Simulation summary

Compound & Symmetry & System & Method & Remark & Result \\
\hline
amorphous HfO2 with 6.7 OH/nm² & - & reaction [C5H7O2]* + HfCl4 → Cl* + [C5H7O2]HfCl3* at a full inhibitor layer of acetylacetone (enol) (bound by Hacac + OH* → C5H7O2* + H2O; 3.3 per nm²), simulation cell cross-section 1.19 nm² & rev-vdW-DF2//r2SCAN+rVV10 & not checked against measurements; in the adsorbed product the ligand only bridges to the surface; one patch of a glass that a learned potential made & reaction energy (from the separated reactants to the adsorbed products) -1.61 eV \\
reaction cyclo[CCHCHCHCHCH]* → CHCHCHCHCHC* on Ru/Si-terminated CsCl-type RuSi(110) & - & - & rev-vdW-DF2 & not checked against measurements & reaction energy (each species adsorbed separately) 0.96 eV \\
a-InGaZnO4 (low density, 4.75 g/cc) & - & O atom (bonded to 2 In and 1 Zn; 3.40 Å from the defect) at interstitial H (charge -1; as H on metal; nearest metals Zn at 1.7 Å, In at 1.8 Å, Zn at 2.9 Å, In at 3.2 Å and Ga at 3.3 Å) & LAK on r2SCAN geometries & such values missed their lab check; a learned potential made the glass; usually not the lowest form at this charge & quadrupole coupling C_Q of ¹⁷O 4.88 MHz \\
amorphous In-Ga-Zn oxide (In:Ga:Zn = 3:1:2) & - & Zn atom (bonded to 3 O at 1.86 to 2.18 Å), defect-free, quenched sample 3 & DFT-r2SCAN & such values missed their lab check; a learned potential made the glass & quadrupole coupling C_Q of ⁶⁷Zn -44.7 MHz; field-gradient asymmetry η 0.66 \\
wurtzite AlN & - & V_Al, net charge -3 e & r2SCAN + T-matrix & not checked against measurements; the defect's scattering is probably a little low; a weak resonance can come from the cell's size; a lower structure may have been missed; this charge state may not be the stable one & resonant phonon-scattering frequency 4.0 THz \\
hexagonal GaN & P63mc & 1/3[-12-10](10-10) slip, interlayer gap 1.79 Å at the cut, pre-compressed by 3% along the slip-plane normal, stress held constant and its work counted & LDA on r2SCAN geometries & not checked against measurements & unstable stacking fault energy (relaxed only along the normal) 2681 mJ/m² \\
reaction Hdmap* → dmap* + H* on Ni-terminated δ-Ni2Si(100) (axes b < a < c) & - & Hdmap: 1-dimethylamino-2-propanol, dmap: 1-dimethylamino-2-propoxide & rev-vdW-DF2 & - & O-H distance in the transition state (breaking bond) 1.52 Å; magnitude of the transition state's imaginary frequency (rigid slab) 690 cm-1; net Bader charge on the adsorbate in the transition state -0.31 e; zero-point correction to the forward barrier -0.22 eV \\
gas-phase reaction Hf(CH3O)3Cp + cyclo[OSiH2OSiH2] → Hf(OSiH2OSiH2OCH3)(CH3O)2Cp & - & second reactant: a molecular model of a siloxane ring of two Si; surface modeled: silica & PBE0-D3(BJ)//ωB97X-D3(BJ) & not checked against measurements & reaction enthalpy at 298 K -163.9 kJ/mol \\